First-principles data

CsSrP (P4/nmm) | PET-OMat-S+D3(BJ) (machine-learned potential) | K0 20 GPa
Ag2Cu2TiTe4 (I-42m) | DFT (r2SCAN) | directionally averaged hole effective mass (harmonic mean) 0.561 m₀
HfV2PtS8 (C2/m) | DFT (r2SCAN) | net magnetization 0.17 Bohr magnetons per atom
K2CaCl4 (C2/m), biaxially strained by +2% in the (010) plane | MACE-MPA-0 (machine-learned potential) | average volume per atom 30.7 Å3/atom
Cs2SiP2 (Ibam), on the lattice of Cs2GeP2 | DFT (r2SCAN) (remark: without LO-TO splitting) | top zone-centre optical mode 447 1/cm
TiTaCN (R-3m) | DFT (r2SCAN) | ΔHf -1.24 eV/atom
NbGaF6 (R-3) | DFT (r2SCAN) | average high-frequency dielectric constant 2.154 | static refractive index n(0) averaged over directions 1.468 | optical anisotropy Δn (ne − no) 0.003
AlGaTe2 (Cm) | HISS+SOC (remark: doubtful: it includes the strain energy of another functional's geometry) | excess enthalpy over a mechanical mixture of C2/m GaTe and C2/m AlTe -10.42 meV/atom
BiAlSb2S6 (R3m) | HSE06+D3(BJ) | theoretical band gap 0.97 eV
Ga3AlP3N (Pmm2) | DFT (r2SCAN) | theoretical min. direct gap 0.428 eV
Au3SF2 (Immm), +1.6% [100] uniaxial strain | vdW-DF3-opt1 | density of states within about 0.2 eV of the Fermi energy 0.251 states/eV per atom | strain energy 0.836 meV/atom | σ_uniaxial (tensile > 0) 1.083 GPa
Ba2TiGeO6 (Fm-3m) | DFT (PBEsol) (remark: doubtful) | lattice thermal conductivity (κxx + κyy + κzz)/3 at 300 K 5.679 W m-1 K-1 | average lattice thermal conductivity of the isotopically pure crystal at 300 K 5.706 W m-1 K-1
InGa4As4Sb (Imm2) | DFT (r2SCAN) | average electron effective mass 0.03 m₀
CoNi5 (P4/mmm), +1.6% uniaxial deformation along [110], cell otherwise fixed | HSE03 (remark: doubtful: the cell isn't fully relaxed) | density of states within about 0.2 eV of the Fermi energy 0.462 states/eV per atom | electron spin polarization in an energy window around EF -58.38 % | maximum atom-resolved spin moment 2.180 μ_B | strain energy 4.370 meV/atom | σ_uniaxial (tensile > 0) -0.469 GPa
Sr2SnTe3Se (Ama2) | PBEsol0+SOC | theoretical min. direct gap 2.573 eV
Al5N3As2 (Cm) | hybrid DFT (HSE06) | average volume per atom 14.3 Å3/atom
Zr2SnS5Se (P3m1), pressurized to 1 GPa | HSE06+D3(BJ) | average volume per atom 21.3 Å3/atom
CsSrCO3F (P-6m2) | r2SCAN+D4 (remark: without LO-TO splitting) | top zone-centre optical mode 1448 1/cm
CsCo2P2 (I4/mmm), +1.6% [001] uniaxial strain | DFT (PBEsol) | average volume per atom 19.1 Å3/atom
MgHgZn2Se4 (P3m1) | DFT (PBEsol) | ΘD (elastic) 209.1 K
CoAl7 (P2/m), using the AgAl7 cell parameters | SCAN | density of states within about 0.2 eV of the Fermi energy 0.484 states/eV per atom
Pb2SSe (C2/m), -3% biaxial strain in the (001) plane, other dimensions held | DFT (r2SCAN) | min. optical phonon freq. at Γ (imag. as negative) 39.45 1/cm
H2InBr5 (P1) | rVV10 | ΔHf -0.69 eV/atom
Ag2CuAl (Pmmm) | AM05 | density of states within about 0.2 eV of the Fermi energy 0.276 states/eV per atom | average Fermi velocity 11.09 10⁵ m/s